At the DFT (r2SCAN) level, an In atom (bonded to 6 O; 3.79 Å from the defect) at an O vacancy (charge 0; the missing O was bonded to 1 In, 1 Ga and 1 Zn; nearest metals Zn at 2.2 Å, In at 2.2 Å, Ga at 2.6 Å, Zn at 3.2 Å and Zn at 3.3 Å) in low-density amorphous structure of InGaZnO₄ at 5.53 grams per cubic centimetre (remark: such values missed their lab check, which had only other elements; a learned potential made the glass; it may ionize in a larger cell; the sign means little, as η is near 1) shows a quadrupole coupling C_Q of ¹¹⁵In of 229 MHz and a field-gradient asymmetry η of 0.97.